First-principles data

amorphous Ga-Zn oxide (Ga:Zn = 1:5), O atom (bonded to 1 Ga and 3 Zn; 2.93 Å from the defect) at an O vacancy holding two H (charge +2; as one H on metal and a hydroxyl; the missing O was bonded to 4 Zn; nearest metals Zn at 1.9 Å, Zn at 1.9 Å, Zn at 2.3 Å, Zn at 2.9 Å and Zn at 3.1 Å) by r2SCAN meta-GGA (remark: not checked against measurements; a learned potential made the glass; without the cell's charged background, about 0.2 eV higher per unit of positive charge; with the core hole its sign may differ) → initial-state O 1s binding-energy shift (relative to its element's mean in the defect-free film) 0.79 eV, initial-state O 1s binding-energy shift (relative to the same atom without the defect) 0.15 eV
reactant complex of the gas-phase oxidative addition Rh(EtCp)(CO) + HF → RhH(EtCp)F(CO), calculated as a singlet by ωB97X-D3(BJ) → F-H distance (bond that the reaction breaks) 0.94 Å, F-H Mayer bond order (bond that the reaction breaks) 0.92, Rh-F distance (bond that the reaction forms) 2.37 Å, Rh-F Mayer bond order (bond that the reaction forms) 0.17, Rh-H distance (bond that the reaction forms) 2.57 Å, Rh-H Mayer bond order (bond that the reaction forms) 0.00
baddeleyite-type HfO2, Ba on the Hf site paired with Ti on the Hf site, charge -3, spin 1/2, about C1 symmetry, nucleus: Ti with 6 O at 1.83 to 2.24 Å, part of the defect and with the most spin by DD-PBE0 on HSE06 geometries (remark: transition-metal guests' couplings missed their lab check; much of the isotropic part may be the PAW potential's error; the orbital term is left out, and may be large) → isotropic ⁴⁷Ti hyperfine coupling a 48.2 MHz
Si2W in I4/mmm, Ge on the Si site by r2SCAN meta-GGA (remark: not checked against measurements; may not be converged with the cell's size) → solution energy (against bulk Ge and bulk Si) 0.80 eV
wurtzite GaN with Zn on 37.5% of the cation sites and Mo on 12.5% of the cation sites, stress-free, one quasi-random Ga24Zn18Mo6N48 cell, lowest unconstrained path found for polarization reversal in 48 formula units by HSE06 on r2SCAN+rVV10 geometries (remark: a structure wasn't relaxed in its final electronic state; a structure has almost no gap, so the k-mesh may be too coarse) → theoretical band gap (at the transition state) 0.45 eV
GaN, S on the N site paired with a Ga vacancy, charge -1, spin 1/2, about C1 symmetry, nucleus: S with 3 Ga at 2.24 to 2.27 Å, part of the defect, 3.08 Å from the atom with the most spin by r2SCAN on HSE06 geometries → quadrupole coupling eQVzz/h of ³³S 6.27 MHz, net spin on the atom (in its Voronoi cell) 0.024 electrons
diamond cubic Si in Fd-3m, S on Si's site next to interstitial H, charge 0, spin 1/2, about C3v symmetry, nucleus: S with 3 Si at 2.33 to 2.34 Å, part of the defect, 2.33 Å from the atom with the most spin by DD-PBE0 on HSE06 geometries (remark: the cell is far too small for this state; the isotropic part lacks core polarization) → isotropic ³³S hyperfine coupling a 155 MHz, axial ³³S hyperfine coupling b (A∥ = a + 2b) 2.37 MHz
hydroxylated (001) surface of monoclinic ZrO2 with 7.5 bridging OH groups per nm², band of the bend of OH bonded to Hf and two Zr (the lower in wavenumber of 2 such; one mode per cell) at the reacting site after the step O-H* + HfCl4 → O-HfCl3* + HCl, cell area 1.1 nm² by r2SCAN+rVV10 (remark: such values missed their lab check in r2SCAN+rVV10; the product may have lower forms; less sure, as it couples to atoms that were held) → harmonic wavenumber 582 cm-1
reactant adduct in the vapor-phase protolysis step Ti(OH)2Cl2 + H2O → Ti(OH)3Cl + HCl, calculated as a singlet by PW6B95-D3(BJ)//ωB97X-D3(BJ) (remark: not checked against measurements) → enthalpy at 298 K relative to the separated reactants -37.0 kJ/mol
InAlP2 in P-4m2, Y on In's site by DD-RSH-CAM → only stable charge 0.00 e
beta-Ga2O3 (010) (clean surface), surface Ga atom (bonded to 3 O, and to N of the adsorbate; 0.1 Å above the adsorbate-free surface's top heavy atom) beside reacted SiH(NMe2)3 (split into C4H12N2Si (on Ga and O), H (on Ga) and C2H6N (on Ga)), coverage = 0.73/nm2 by PBEsol ΔSCF on r2SCAN+rVV10 geometries (remark: its lab check passed, but had no case like this; the surface is metastable, as it has a lower form; other products may be lower) → core-level Ga 2p3/2 binding-energy shift (relative to the substrate's own line) -0.29 eV
zircon (O4SiZr), Al on the Si site paired with an O vacancy, charge +2, spin 1/2, about C1 symmetry, nucleus: Zr with 8 O at 2.11 to 2.31 Å, 2.18 Å from the atom with the most spin by HSE06 hybrid DFT (remark: the isotropic part is numerically unsure by about 3 MHz; the isotropic part lacks core polarization) → principal ⁹¹Zr hyperfine value (smallest in size) 9.70 MHz, principal ⁹¹Zr hyperfine value (middle in size) 11.5 MHz, principal ⁹¹Zr hyperfine value (largest in size) 12.9 MHz
reaction Cu(P(CH3)3)(Cp)* + H* → Cu(P(CH3)3)* + CpH* on Al/Cu-terminated θ-CuAl2(101) by r2SCAN+rVV10//rev-vdW-DF2 (remark: the same calculation in rev-vdW-DF2 missed its lab check; a bond is so stretched that an adsorbate may be little more than its pieces; only an estimate, as no saddle converged) → activation barrier from the separately adsorbed reactants 0.81 eV
F at the fcc Cu Σ9 (114)[1-10] symmetric tilt GB, solute coverage of one atom per 1.08 nm² by RPBE (remark: only its sign in r2SCAN was checked against measurements) → Rice-Wang change in the work of separation per solute atom (negative if embrittling) (solute left where the cleavage finds it) -1.85 eV
O_i in a-In-Ga-O (In:Ga = 3:1), mean over 6 sites with 4 In around the defect's anion, Fermi level at the conduction band minimum, against ½O2 by HSE06 hybrid DFT (remark: a learned potential made the glass; not checked against measurements, and a related check on crystals missed) → formation energy (charge -2) -0.31 eV
C2H5 adsorbed on Mo(110) precovered with 1.1 PhMe per nm², surface cell area 1.75 nm² by r2SCAN+rVV10//rev-vdW-DF2 (remark: the same calculation in rev-vdW-DF2 missed its lab check on clean surfaces; the clean surface's cell may differ in width) → change in adsorption energy from the clean surface (positive if weaker) 0.12 eV
gaseous PdCpF, name: (cyclopentadienyl)fluoropalladium by G0W0@ωB97X-D3(BJ)//ωB97X-D3(BJ) (remark: not checked against measurements; a ground state's spin is unsure) → binding energy of occupied level 1 (counted from the highest, with levels of like energy grouped) 8.3 eV, binding energy of occupied level 2 (counted from the highest, with levels of like energy grouped) 9.6 eV, binding energy of occupied level 3 (counted from the highest, with levels of like energy grouped) 10.0 eV, binding energy of occupied level 4 (counted from the highest, with levels of like energy grouped) 10.2 eV, binding energy of occupied level 5 (counted from the highest, with levels of like energy grouped) 10.2 eV, binding energy of occupied level 6 (counted from the highest, with levels of like energy grouped) 10.5 eV
amorphous InGaZnO_x (In/Ga/Zn molar ratio 1/4/1), O atom (bonded to 3 Ga and 1 Zn; 2.72 Å from the defect) at interstitial H (charge -1; as a hydroxyl; nearest metals Ga at 2.4 Å, Ga at 2.5 Å, In at 2.5 Å, Ga at 3.3 Å and Ga at 3.5 Å) by LAK on r2SCAN geometries (remark: such values missed their lab check; a learned potential made the glass; the structure isn't a minimum in HSE06; metals trap two of the electrons, and in HSE06 such forms are almost never as stable as charge +1; includes a lasting rearrangement of the glass) → quadrupole coupling C_Q of ¹⁷O -1.64 MHz
clean IrO2(110) surface, etch step *OH + *OH → *O + H2O(g) (H2O forming from OH and a neighbouring OH; once the site has reacted with 2 HCl), 1.20 nm² surface cell by transition-state theory on RPBE//r2SCAN+rVV10 (remark: not checked against measurements; the initial surface may have a lower form; the products lie above the transition state) → log10 of the rate constant of crossing the barrier in s⁻¹ (25 °C) -23.2, log10 of the rate constant of crossing the barrier in s⁻¹ (250 °C) -7.2, log10 of the rate constant of crossing the barrier in s⁻¹ (600 °C) 1.4
AlN, Hf on the Al site, charge 0, spin 1/2, about Cs symmetry, nucleus: N with 3 Al at 1.87 to 1.90 Å and 1 Hf at 2.10 Å, 2.1 Å from the atom with the most spin by DD-PBE0 on HSE06 geometries → quadrupole coupling eQVzz/h of ¹⁴N -0.62 MHz, net spin on the atom (in its Voronoi cell) 0.049 electrons
β-Si3N4(0001) with 6.0 NH2 and 6.0 NH per nm², C atom (in C5HF6O2, which has no bond to the surface; bonded to 3 F and C; one of 2 alike) of reacted hexafluoroacetylacetone (enol) (split into C5HF6O2 (with no bond to the surface) and H (on N)), coverage 0.67 per nm² by HSE06 ΔSCF on r2SCAN+rVV10 geometries (remark: not checked against measurements; other products may be lower) → core-level C 1s binding-energy shift (relative to C bonded to 3 F and C in gaseous Hhfac, a mean over 2 such atoms) -2.97 eV
gaseous Ru(allyl)(CO), name: (allyl)(carbonyl)ruthenium by binary-encounter-Bethe (BEB) theory on G0W0 levels//ωB97X-D3(BJ) (remark: not checked against measurements) → total electron-impact ionization cross section at 50 eV 17.9 Å², total electron-impact ionization cross section at 70 eV 18.8 Å², total electron-impact ionization cross section at 100 eV 18.3 Å², total electron-impact ionization cross section at 200 eV 14.7 Å², total electron-impact ionization cross section at 500 eV 8.73 Å², total electron-impact ionization cross section at 1000 eV 5.32 Å²
amorphous-phase LaAlO3, reaction Al-O + H2 → Al-H + H-O of one molecule with one Al-O bond, one representative site: d(Al–O) = 1.76 Å, attacked Al neighbors 4 O, leaving O neighbors 2 Al + 1 La, ∠Al–O–X = 113°, 125° from this bond by transition-state theory on r2SCAN+rVV10 (remark: not checked against measurements; a learned potential made the glass; other bonds change too; may be several orders of magnitude too high; the search is unsure in glasses with a metal; includes the molecule's move from another atom, where it may react more easily; the attacked bond doesn't fully break; no tunnelling or back reaction) → log10 of the rate constant in s⁻¹ (once the molecule is beside the bond, 25 °C) -6.9
TiO2(001) (anatase, initially bare) after HF adsorption to a surface coverage of 10.9 per square nanometer, removal of one surface atom as TiF4(g), 1.28 nm² surface cell by RPBE//r2SCAN+rVV10 (remark: not checked against measurements; a rebuilt layer, which a real surface needn't reach; an upper bound; the starting surface has a lower form) → removal energy (at the easiest site found, with any ligands taken from the surface) 0.97 eV
single-layer SnS2 stacked on polar single-layer CuBiP2S6, √3×√3/1×1 supercell, twist angle 30°, polar layer strained to match, its polarization pointing toward SnS2, which is on its Cu side by r2SCAN+rVV10 (remark: not checked against measurements) → valence band offset (SnS2's edge minus the polar layer's) -1.026 eV, valence band edge of SnS2 relative to the vacuum below the polar layer -7.431 eV, conduction band offset (SnS2's edge minus the polar layer's) -1.392 eV, conduction band edge of SnS2 relative to the vacuum below the polar layer -5.446 eV
an O vacancy with added 2 H near the interface of GeO2 on Ge(001), 0.4 Å into the amorphous GeO2 from interface 1 by HSE06 hybrid DFT (remark: one site in one model; not checked against measurements) → binding energy (positive if bound) relative to 2 free H atoms (charge +2 before and after) 5.72 eV, binding energy (positive if bound) relative to 2 free H atoms (charge +1 before and after) 5.10 eV, binding energy (positive if bound) relative to 2 free H atoms (charge 0 before and after) 5.23 eV, binding energy (positive if bound) relative to 2 free H atoms (Fermi level at the VBM of Ge) 5.23 eV, binding energy (positive if bound) relative to 2 free H atoms (Fermi level at mid-gap of Ge) 5.23 eV, binding energy (positive if bound) relative to 2 free H atoms (Fermi level at the CBM of Ge) 5.23 eV
tetragonal (P42/nmc) ZrO2 co-doped with 3.12 at.% Si and 3.12 at.% Ce (cation basis), fully relaxed Zr30SiCeO64 supercell, one special quasi-random structure by DFT (PBEsol) (remark: not checked against measurements) → mean optical permittivity 5.61
(111)-oriented β-PbF2 surface, reaction Pb* + 2 F* + 2 HNMe2(g) → Pb vacancy + Pb(NMe2)2(g) + 2 HF(g) at a top Pb atom (originally bonded to 7 F), 1.35 nm² surface cell by ωB97M-V//r2SCAN+rVV10 (remark: r2SCAN+rVV10 missed its lab check on which materials etch; may include a rearrangement of the surface; the vacancy's form may be peculiar to r2SCAN+rVV10) → overall reaction energy per atom removed 4.69 eV
aqueous reaction SiF2NH(SiH2NH) (ring cluster model of silicon nitride) + HF with Si–N cleavage at SiF2-NH, 3 additional explicit water molecules, 1 M etchant, associative mechanism by LC-ωPBE-D3(BJ)/SMD//B3LYP-D4 (remark: this method missed its lab check; ωB97M-V's Si-N barriers are far below those from measured etch rates) → Gibbs energy barrier at 25 °C (largest rise from the reactants or any minimum reached first) 34.6 kJ/mol, log10 of the Eyring rate per bond in s⁻¹ (25 °C, 1 mol/L of etchant) 6.7
reaction AlH2(iPr-amd)* → AlH2* + iPr-amd* on Al-terminated NiAl(100), iPr-amd: N,N'-diisopropylacetamidinate by harmonic transition-state theory on rev-vdW-DF2 (remark: this method missed its lab check on barriers; the barrier may be far too high, as the path may not begin at the reactant's lowest pose) → log10 of the forward rate constant in s⁻¹ (200 °C) 6.8, log10 of the forward rate constant in s⁻¹ (300 °C) 8.0, log10 of the forward rate constant in s⁻¹ (400 °C) 8.9, log10 of the backward rate constant in s⁻¹ (300 °C, per site at unit coverages) 4.5, log10 of the reaction probability per collision from the gas (300 °C) 0.0
cubic (zinc-blende) ZnS(110) with H2S adsorbed two-thirds molecularly and one-third dissociatively as SH and H, at one molecule per surface Zn site, band of the S-H stretch of weakly hydrogen-bonded SH2 bonded to Zn (the 2nd highest in wavenumber of 4 such; one mode per cell), cell area 1.2 nm² by r2SCAN+rVV10 → mean length of the stretching bonds 1.364 Å, Cartesian force constant between the bond's two atoms (along the bond) 21.1 eV/Å², hydrogen-bond length from H to S 2.52 Å
single Mg adatom on monolayer MoTe2 by transition-state theory on rev-vdW-DF2 with r2SCAN+rVV10's prefactor (remark: the same calculation in r2SCAN+rVV10 missed its lab check on barriers; only a scale, as the barrier is under 3 kT) → rate per path of hopping in the easiest direction (25 °C) 5.8e+11 s⁻¹, rate per path of hopping in the easiest direction (100 °C) 8.3e+11 s⁻¹, rate per path of hopping in the easiest direction (250 °C) 1.3e+12 s⁻¹, rate per path of hopping in the easiest direction (400 °C) 1.6e+12 s⁻¹